First-principles data

Ta(HCl)(NH) on N-terminated ε-TaN(101̄1) by rev-vdW-DF2 (remark: some starts fell apart, so it may be short-lived) => N-H bond length within the adsorbate 1.02 Å
MoO(NH)Cl₃* on the Mo/N-terminated β-Mo₂N(001) surface by rev-vdW-DF2 => N-H bond length within the adsorbate 1.02 Å, Mo-O bond length within the adsorbate 1.84 Å